DFT results

According to PBEsol+D3(BJ), orthorhombic BaSeI [Immm] has an average volume per atom of 37 Å3/atom. At the optB88-vdW level, BFCl2 [Cmcm] (remark: without LO-TO splitting) shows a highest optical phonon frequency at Γ of 1186 cm⁻¹. At the r²SCAN level, WRuCoNi [Pmmm] (+3% biaxial strain in the (001) plane, other dimensions held) (remark: without LO-TO splitting) shows a highest optical phonon frequency at Γ of 237 cm⁻¹. At the HISS+SOC level, monoclinic SbTe2 [C2/m] shows a computed electronic band gap of 0.6 eV. According to GGA-PBEsol, tetragonal Sr4SbPBr2 [I-4m2] (under 2 GPa pressure) has a wavenumber of the lowest-lying optical phonon at the Brillouin zone centre (negative if imaginary) of 54.85 cm⁻¹. According to WC, tetragonal GaAlN2 [P4/mmm] (under uniaxial strain of -3% in the [100] direction) has a computed electronic band gap of 0.9 eV. According to r²SCAN+rVV10, orthorhombic MgGeAs2 (magnesium germanium arsenide) [Pna2_1] has a harmonic mean of the directional hole effective masses of 0.251 m0. At the vdW-DF-C09 level, Na2SiP2 [Ibam] shows an average electron effective mass of 0.61 m0.